DFT results

## amorphous oxide of In and Ga in the atomic ratio 1:5, O atom (bonded to 1 In and 2 Ga; 3.19 Å from the defect) at an O vacancy (charge 0; the missing O was bonded to 3 Ga; nearest metals Ga at 1.5 Å, Ga at 1.7 Å, Ga at 1.9 Å, Ga at 3.6 Å and Ga at 3.6 Å)
LAK on r2SCAN geometries results
remark: such values missed their lab check; a learned potential made the glass
¹⁷O QCC (C_Q): 4.98 MHz

## Ir(CH₃C(O)CHC(CH₂)O)(CO)₂* → Ir(CO)₂* + CH₃C(O)CHC(CH₂)O* on Ir(100)
r2SCAN+rVV10//rev-vdW-DF2 results
remark: this method puts whole depositions too far uphill
Δ_rE for separately adsorbed species: -0.35 eV